Simulation summary

Q: What does r2SCAN+rVV10 give for NiCoP2S6 (space group C2, monoclinic)?
A: The bulk over shear modulus is 1.63, the longitudinal sound speed is 4.66 km/s, the transverse sound speed is 2.71 km/s, the mean sound speed is 3.00 km/s, the Debye temperature is 337 K and the minimum lattice thermal conductivity is 0.79 W/(m K).

Task: estimate the r²SCAN result for Y4Pt3Cu (space group Pm, monoclinic) (remark: metallic, and in good metals electrons carry most of the heat).
Answer: bulk over shear modulus 3.06, longitudinal sound speed 3.88 km/s, transverse sound speed 1.85 km/s, mean sound speed 2.08 km/s, Debye temperature 221 K and minimum lattice thermal conductivity 0.54 W/(m K)

Task: estimate the r2SCAN+rVV10 result for Y3Se2 (space group R-3m, rhombohedral) (remark: metallic, and in good metals electrons carry most of the heat).
Answer: bulk over shear modulus 1.83, longitudinal sound speed 4.71 km/s, transverse sound speed 2.65 km/s, mean sound speed 2.95 km/s, Debye temperature 295 K and minimum lattice thermal conductivity 0.63 W/(m K)

Q: What does r2SCAN+rVV10 give for AcPtI (space group P-3m1)?
A: The bulk over shear modulus is 2.79, the longitudinal sound speed is 2.24 km/s, the transverse sound speed is 1.10 km/s, the mean sound speed is 1.24 km/s, the Debye temperature is 113 K and the minimum lattice thermal conductivity is 0.23 W/(m K).

Task: estimate the r2SCAN+rVV10 result for NH4PO2N2H4 (space group P21/c, monoclinic).
Answer: bulk over shear modulus 3.05, longitudinal sound speed 4.90 km/s, transverse sound speed 2.34 km/s, mean sound speed 2.63 km/s, Debye temperature 386 K and minimum lattice thermal conductivity 1.3 W/(m K)

Task: estimate the r²SCAN result for ordered ZnSnAs0.5P1.5 (space group C2, monoclinic).
Answer: bulk over shear modulus 1.70, longitudinal sound speed 5.13 km/s, transverse sound speed 2.94 km/s, mean sound speed 3.27 km/s, Debye temperature 341 K and minimum lattice thermal conductivity 0.75 W/(m K)

Q: What does r²SCAN give for stillwellite-type PrGeBO5 (space group P31, trigonal)?
A: The bulk over shear modulus is 2.09, the longitudinal sound speed is 6.78 km/s, the transverse sound speed is 3.67 km/s, the mean sound speed is 4.09 km/s, the Debye temperature is 533 K and the minimum lattice thermal conductivity is 1.5 W/(m K).

Q: What does r2SCAN+rVV10 give for C6H16N2O7P2Zn (space group P-1, triclinic)?
A: The bulk over shear modulus is 1.99, the longitudinal sound speed is 4.88 km/s, the transverse sound speed is 2.68 km/s, the mean sound speed is 2.99 km/s, the Debye temperature is 440 K and the minimum lattice thermal conductivity is 1.4 W/(m K).

Task: estimate the r²SCAN result for Fe5Al (space group C2/m) (remark: metallic, and in good metals electrons carry most of the heat).
Answer: bulk over shear modulus 1.83, longitudinal sound speed 6.25 km/s, transverse sound speed 3.51 km/s, mean sound speed 3.91 km/s, Debye temperature 509 K and minimum lattice thermal conductivity 1.4 W/(m K)

Q: What does r2SCAN+rVV10 give for MnPtS4 (space group C2/m, monoclinic)?
A: The bulk over shear modulus is 1.54, the longitudinal sound speed is 3.72 km/s, the transverse sound speed is 2.19 km/s, the mean sound speed is 2.43 km/s, the Debye temperature is 272 K and the minimum lattice thermal conductivity is 0.64 W/(m K).

Q: What does r²SCAN give for SC16 gallium monoarsenide?
A: The bulk over shear modulus is 1.32, the longitudinal sound speed is 4.91 km/s, the transverse sound speed is 3.01 km/s, the mean sound speed is 3.32 km/s, the Debye temperature is 358 K and the minimum lattice thermal conductivity is 0.80 W/(m K).
In the lab, GaAs (F-43m) shows a longitudinal speed of sound of 5.24 km/s and a transverse speed of sound of 3.35 km/s (300 K). In the lab, GaAs (phase not stated) shows a Debye temperature of 345 K (listed as high-temperature value).

Q: What does r²SCAN give for Co3Rh2Ir4 (space group C2/m, monoclinic) (remark: metallic, and in good metals electrons carry most of the heat)?
A: The bulk over shear modulus is 1.90, the longitudinal sound speed is 5.44 km/s, the transverse sound speed is 3.03 km/s, the mean sound speed is 3.37 km/s, the Debye temperature is 426 K and the minimum lattice thermal conductivity is 1.1 W/(m K).